Formula, Symmetry, System, Theory, Remark, Result
La4Pd4ZnSn3, Pm, -, SOGGA, doubtful: it includes the strain energy of another functional's geometry, energy of formation -0.8 eV/atom
Au1 Pd1 Zr4, "P4/mmm, no. 123", -, HISS, -, density of states within about 0.4 eV of the Fermi level 0.476 states/eV per atom
Sb4 Se7 Sn1, "P21/m, no. 11", -, DFT (LDA), -, calculated gap between filled and empty levels 0.186 eV
Sr2PbO4-type Cd2SnO4, -, "neutral titanium interstitial defect, 28-atom supercell, referenced to the pure elements", r2SCAN+D3(BJ)-ATM, -, defect formation energy 2.0 eV
Al3 Co2 Zn1, "P4/mmm, no. 123", "(110) surface, 4.0 Å thin film", DFT-PBEsol, -, work function 4.7 eV
In1 Pt2 Sr1 Zn1, "I-4m2, no. 119", "neutral vacancy on the platinum sublattice, 25-atom supercell, referenced to the pure elements", WC, doubtful: it includes the strain energy of another functional's geometry, defect formation energy 1.7 eV
As1 Ni1 Ti1, "Pnma, no. 62", "(001) surface, 10.6 Å thin film", MS1, -, work function 3.8 eV
ordered KLiSe0.5Te0.5, "P4mm, no. 99", "phosphorus replacing tellurium, 1 out of 4", DFT (LDA), -, net spin moment of the cell 0.990 μB; largest spin moment on one atom 0.227 μB